## WNbS3Se, 2D form
rev-vdW-DF2 results
theoretical energy gap: 0.00 eV